DFT results

With r2SCAN+rVV10, we obtain for Ho10Tl3Bi3 (space group P-62m, No. 189) an energy of formation of -0.69 eV/atom.
With r2SCAN, we obtain for Li2CuCoO4 (space group Imma) an energy of formation of -1.51 eV/atom.
Calculations on chromium oxide trifluoride (CrOF3) (space group P41, No. 76) with r2SCAN+U yield an energy of formation of -2.27 eV/atom.
With r2SCAN, we obtain for MgZn2BeO4 (space group I-42m) an energy of formation of -2.23 eV/atom.
Calculations on Ni2PtGa (space group P4/mmm, No. 123) with r2SCAN yield an energy of formation of -0.39 eV/atom.
With r2SCAN+rVV10, we obtain for HgIn4P4S (space group R3m, No. 160) an energy of formation of -0.34 eV/atom.
Calculations on Ca3Zn3Ga2 (space group Cmcm, No. 63) with r2SCAN yield an energy of formation of -0.41 eV/atom.
Calculations on rutile niobium dioxide (space group P42/mnm, No. 136) with r2SCAN yield an energy of formation of -2.74 eV/atom. When NbO2 (P42/mnm) is measured, the formation enthalpy is -797 kJ/mol (rutile type).
Calculations on NaAgCd2F6 (space group Pmc21, No. 26) with r2SCAN+rVV10 yield an energy of formation of -2.30 eV/atom.
Calculations on lead diselenide (PbSe2) (space group P63mc, No. 186) with optB86b-vdW yield an energy of formation of -0.09 eV/atom.
With r2SCAN+D4, we obtain for IrBi3 (space group Pnma, No. 62) an energy of formation of 0.02 eV/atom.
Calculations on Cs2AgNbTe4 (space group Fddd, No. 70) with r2SCAN+rVV10 yield an energy of formation of -0.82 eV/atom.
With r2SCAN, we obtain for TaSbO4 (space group Pnna, No. 52) an energy of formation of -2.42 eV/atom.
Calculations on sodium sulfite (Na2SO3) (space group P-3, No. 147) with r2SCAN yield an energy of formation of -1.81 eV/atom. When it is measured, the formation enthalpy is -261.2 kcal/mol, or -1.888 eV/atom (291 K).
Calculations on Sc3MgRu2 (space group P4/mmm, No. 123) with r2SCAN yield an energy of formation of -0.49 eV/atom.
Calculations on NaCa2OsO6 (space group P21, No. 4) with r2SCAN yield an energy of formation of -2.17 eV/atom.